Q: What does r2SCAN with independent particles and HSE06's gap give for In2GaSiS3 (P-3m1)?
A: The spread in the absorption edge across light polarizations is 1.63 eV, the ion-clamped dielectric constant within the independent-particle approximation (IPA) is 7.23, the theoretical maximum solar cell efficiency for a film 500 nm thick is 23.3 % and the optical absorption coefficient α at 589 nm is 1.46 per μm.

Q: What does linear response in r2SCAN give for V5B6 (Cmmm)?
A: The electron-phonon coupling constant λ is 0.24.

Q: What does DFT-r2SCAN give for Au4Be3 (P4/mmm)?
A: The G-modulus is 43 GPa and the elastic modulus is 118 GPa.

Task: estimate the DFT-HSE06 result for Sr2Cu7O9 (P2/m).
Answer: calculated electronic band gap 3.13 eV

Task: estimate the DFT-r2SCAN result for BeGa2O4(1 1 0) (I-42d).
Answer: surface energy per unit area 1.64 J m⁻²

Q: What does DFT-r2SCAN give for Sc2SiS (I41/amd) (spin-orbit: if heavy)?
A: The ρ(300 K) for 8 nm × 8 nm wire (r2SCAN, SOC-corrected where applicable) is 59.5 micro-ohm cm.

Experiment gives V2O5 (Pmmn) a cohesive energy of 5.56 eV per atom. Experiment gives V2O5 (rhombic, Pmmn) a density of 3.357 g/cm³ (291 K).
Task: estimate the r2SCAN+rVV10 result for V2O5 (P4).
Answer: theoretical density 3.55 g cm⁻³, energy relative to the most stable decomposition products 18 meV atom⁻¹ and cohesive energy (E_coh) 5.93 eV/atom

Q: What does DFT-r2SCAN give for Cu3AgP8 (P21/c)?
A: The ΔHf is -0.13 eV/atom.

Task: estimate the DFT-r2SCAN result for PdCuAl3 (Cmcm).
Answer: theoretical density 5.43 g cm⁻³, energy relative to the most stable decomposition products -8 meV atom⁻¹, cohesive energy (E_coh) 4.27 eV/atom and D(EF) 0.23 per eV per atom

Q: What does DFT-HSE06 give for Pb2SnC6N3H24I7Br2 (P1)?
A: The calculated electronic band gap is 2.16 eV.

Q: What does DFT-r2SCAN give for YTc2 (Pnnm) (spin polarization neglected)?
A: The theoretical density is 8.53 g cm⁻³, the cohesive energy (E_coh) is 5.69 eV/atom and the D(EF) is 0.98 per eV per atom.

Task: estimate the DFT-HSE06 result for BeIn2GeN4 (I-4).
Answer: hole Fermi surface complexity factor (HSE06) 1.2, HSE06 hole effective mass along the lightest direction 0.67 m_0, HSE06-calculated hole mass mh along the highest-mass direction 0.96 m_0, minimum same-k energy spacing between the topmost valence band and the next near the valence band maximum in HSE06 0.05 eV, assured HSE06 complexity factor for holes 1.2 and assured m*_DOS,h (HSE06) 0.96 m_0